DFT results

InGaZnO4 (P2/m), Li on Zn's site next to N on O's site, with its cations ordered, on the O site with 2 Ga + 2 Zn neighbours at a mean 2.03 Å, net spin 1 μB at charge +1 and 0 μB at charge 0 | DFT-HSE06 (remark: one charge is never the lowest (negative U)) | mass-weighted displacement ΔQ between the charge states (+1/0) 3.18 amu^½ Å | largest displacement of an atom between the charge states (+1/0) 0.19 Å
gas-phase protolysis Cu(iPr-amd) + CH3CH(CH3)OH → Cu(CH3CH(CH3)O) + HiPr-amd, HiPr-amd: N,N'-diisopropylacetamidine, iPr-amd: N,N'-diisopropylacetamidinate | collision-limit rate theory on ωB97M-V//ωB97X-D3(BJ) (remark: this method missed its lab check on rates; no saddle was found, and the real rate may be far lower; the pair may be trapped as a complex) | log10 of an upper bound on the rate constant in cm³ molecule⁻¹ s⁻¹ (100 °C, high-pressure limit) -16.3 | log10 of an upper bound on the rate constant in cm³ molecule⁻¹ s⁻¹ (200 °C, high-pressure limit) -14.7 | log10 of an upper bound on the rate constant in cm³ molecule⁻¹ s⁻¹ (300 °C, high-pressure limit) -13.7 | log10 of an upper bound on the rate constant in cm³ molecule⁻¹ s⁻¹ (400 °C, high-pressure limit) -13.0